Simulation summary

lanthanum cobaltite (LaCoO3) (Pnma) (ion: O, by: vacancy, directions: 3) was studied in r2SCAN+U (on a learned potential's structures, which DFT didn't relax again where its forces were small, with any size correction from that potential's own relaxations) (remark: here with no correction for the supercell's size), where its migration barrier for O by vacancies in all three directions equals 0.28 eV.
rhombohedral BiFeO3 (R3c) (ion: O, by: vacancy, directions: 3) was studied in r2SCAN+U (on a learned potential's structures, which DFT didn't relax again where its forces were small, with any size correction from that potential's own relaxations) (remark: here with no correction for the supercell's size), where its migration barrier for O by vacancies in all three directions equals 0.35 eV.
perovskite cadmium titanate (Pnma) (ion: O, by: vacancy, directions: 3) was studied in r2SCAN+U (on a learned potential's structures, which DFT didn't relax again where its forces were small, with any size correction from that potential's own relaxations) (remark: here with no correction for the supercell's size), where its migration barrier for O by vacancies in all three directions equals 0.44 eV.
Within r2SCAN (on a learned potential's structures, which DFT didn't relax again where its forces were small, with any size correction from that potential's own relaxations), bismuth niobate (BiNbO4) (P2/c) (ion: O, by: vacancy, directions: 3) (remark: here with no correction for the supercell's size) is found to have a migration barrier for O by vacancies in all three directions of 1.71 eV.
Within r2SCAN (on a learned potential's structures, which DFT didn't relax again where its forces were small, with any size correction from that potential's own relaxations), strontium zinc oxide (SrZnO2) (Pnma) (ion: O, by: vacancy, directions: 3) is found to have a migration barrier for O by vacancies in all three directions of 1.35 eV.
cubic La2O3 (Ia-3) (ion: O, by: vacancy, directions: 3) was studied in r2SCAN (on a learned potential's structures, which DFT didn't relax again where its forces were small, with any size correction from that potential's own relaxations), where its migration barrier for O by vacancies in all three directions equals 0.77 eV.
Cu2La2O5 (Pbam) was studied in r2SCAN+U (on a learned potential's structures, which DFT didn't relax again where its forces were small, with any size correction from that potential's own relaxations) (remark: here with no correction for the supercell's size), where its migration barrier for O by vacancies in all three directions equals 0.77 eV.
Ce6Cu2O16Zr (Fddd) (ion: O, by: vacancy, directions: 3) was studied in r2SCAN+U (on a learned potential's structures, which DFT didn't relax again where its forces were small, with any size correction from that potential's own relaxations) (remark: here with no correction for the supercell's size), where its migration barrier for O by vacancies in all three directions equals 0.41 eV.